Calculated properties

Crystal	Space group	Method	Remark	Result
KPtTe2	C2/m	GGA-PBE	-	volume per atom 33.0 Å³ per atom
trigonal Bi$_2$Sn$_2$Te$_2$S$_3$	P$\bar{3}$m1, trigonal	r2SCAN+rVV10	-	formation energy from the elements -0.38 eV per atom
rhombohedral barium niobium vanadium oxide BaNb$_2$V$_2$O$_{11}$	R$\bar{3}$m, rhombohedral	HSE	-	calculated minimum direct energy gap 3.58 eV
monoclinic Nd$_2$Si$_2$O$_7$	C2/m, monoclinic	r²SCAN	4f moments left out	magnetization M 0.00 μ_B/atom
tetragonal ordered Hf$_{0.5}$Zr$_{0.5}$OS	P4mm, tetragonal	GW (G0W0 from r2SCAN)	-	calculated E$_g$ 2.01 eV
triclinic MnAlSb$_2$O$_6$	P$\bar{1}$, triclinic	HSE	-	calculated E$_g$ 2.65 eV
tetragonal sodium cadmium tin selenide Na$_2$CdSnSe$_4$	I$\bar{4}$, tetragonal	r2SCAN+rVV10	-	volume per atom 29.5 Å³ per atom
cubic Pa-Hf-Ru compound PaHfRu$_2$	Fm$\bar{3}$m, cubic	r²SCAN	-	volume per atom 18.5 Å³ per atom